Simulation summary

## NiMnSc2O6 [P21/c]
r²SCAN+U results
Λ<sub>50</sub> (r2SCAN+U phonon BTE, 300 K): 20.4 nm
Γ<sub>4ph</sub>/Γ<sub>total</sub> of heat-carrying phonons at room temperature (r2SCAN+U, BTE): 13.8 %